Simulation summary

Within WC, Sr2MgB2O6 (#12) (under biaxial strain of +1.5% in the (010) plane, other dimensions fixed) is found to have a mean electron effective mass of 0.45 m_e.

Zr3Ge3N8 (#5) (under biaxial strain of +0.5% in the (100) plane) was studied in DFT (r2SCAN), where its mean electron effective mass equals 0.69 m_e.

Hf3ZrO8 (P-4m2) (+2.4% biaxial strain in the (001) plane) was studied in DFT-LDA, where its mean electron effective mass equals 0.80 m_e.

GaAl2BN4 (Pmm2) was studied in rev-vdW-DF2, where its mean electron effective mass equals 0.34 m_e.

GeSc2Se2Te2 (C2) was studied in DFT (PBEsol) (remark: doubtful: the gap is so narrow that the bands may be inverted), where its mean electron effective mass equals 0.48 m_e.

YNbO4 (P-4m2) was studied in DFT (PBE) (remark: doubtful), where its mean electron effective mass equals 0.63 m_e.

ZrTi3O8 (#8) (P = 5 GPa) was studied in DFT (r2SCAN) (remark: doubtful), where its mean electron effective mass equals 2.12 m_e.

Within DFT (r2SCAN), KBiGe2O6 (#121) (at the lattice parameters of KBiHf2O6) is found to have a mean electron effective mass of 2.18 m_e.

ScBiO3 (#155) was studied in DFT (r2SCAN), where its mean electron effective mass equals 2.84 m_e.

Within PBE+D3(BJ), Bi2Sb2S3Te3 (#8) (under biaxial strain of +1% in the (010) plane) is found to have a mean electron effective mass of 0.17 m_e.

antifluorite diberyllium carbide (uniaxial [111] strain of -2.25%, laterally clamped) was studied in DFT (PBEsol), where its mean electron effective mass equals 0.30 m_e.

Sc2GaAl3N6 (#156) was studied in rSCAN, where its mean electron effective mass equals 0.52 m_e.

Within DFT (r2SCAN), Sn2HfSiO8 (#3) is found to have a mean electron effective mass of 0.34 m_e.

Ga4Al3As7 (#160) was studied in rSCAN, where its mean electron effective mass equals 0.08 m_e.

BST 50/50 (#123) (under biaxial strain of +2.4% in the (110) plane) was studied in DFT (PBEsol), where its mean electron effective mass equals 0.58 m_e.

Within r2SCAN+D3(BJ), Al3As2Sb (#119) (uniaxial [001] strain of -0.75%) is found to have a mean electron effective mass of 0.35 m_e.

sodium metaniobate (#38) (uniaxial [010] strain of -2%) was studied in DFT (PBEsol), where its mean electron effective mass equals 0.48 m_e.

Within LAK, Pb2SnTiO6 (#123) (remark: doubtful) is found to have a mean electron effective mass of 0.83 m_e.

Within GLLB-SC, silicon(IV) oxide (#46) (under biaxial strain of +1.6% in the (001) plane) is found to have a mean electron effective mass of 0.66 m_e. Experimentally, SiO2 (amorphous) has an electron mass of 0.5 m_e (film, tunnelling effective mass, thermally grown thin oxide, Fowler-Nordheim tunnelling).

LaYLuScO6 (#146) was studied in PW91, where its mean electron effective mass equals 0.58 m_e.

Within DFT (PBE), GeSi2O6 (#5) is found to have a mean electron effective mass of 0.55 m_e.

NaAuCl2 (#156) was studied in DFT (PBE), where its mean electron effective mass equals 0.14 m_e.

Within DFT (r2SCAN), YSc2In2N5 (#160) is found to have a mean electron effective mass of 0.58 m_e.

ZnGeTi2O6 (R3) was studied in PBEsol+U, where its mean electron effective mass equals 1.76 m_e.

cubic perovskite AlBiO3 (Pm-3m) was studied in DFT (r2SCAN), where its mean electron effective mass equals 0.21 m_e.

Within PBEsol+U, MnSbO3 (#15) (ferromagnetically ordered) (remark: doubtful: the gap is so narrow that the bands may be inverted) is found to have a mean electron effective mass of 0.84 m_e.

Ga5Cl9 (R-3c) (at 6 GPa) was studied in DFT (r2SCAN), where its mean electron effective mass equals 0.47 m_e.

Within DFT (PBE), Ca2TiSnO6 (#25) is found to have a mean electron effective mass of 1.31 m_e.

ZnCdIn4Se8 (#5) (uniaxial [001] strain of +1%, laterally clamped) was studied in DFT (r2SCAN), where its mean electron effective mass equals 0.15 m_e.

Within mBJ, lithium niobate-type magnesium titanium trioxide (remark: doubtful) is found to have a mean electron effective mass of 1.82 m_e.

Within DFT (PBEsol), Mg2HfZrO6 (P4/mmm) is found to have a mean electron effective mass of 0.24 m_e.

Within DFT-LDA, Pb3SnO4 (#6) (under biaxial strain of +1% in the (001) plane) (remark: doubtful: the k-points may have missed a band edge, or a crossing of bands) is found to have a mean electron effective mass of 0.44 m_e.